First-principles data

## Zn2STe [P3m1], +2% uniaxial strain along [11-20]
DFT-HSE06 results
mean transverse strain: -0.551 %

## rhombohedral B$_{2}$PSb [R3m], +2% strain along [11$\bar{2}$0], no Poisson relaxation
DFT-HSE06 results
theoretical smallest direct gap: 1.523 eV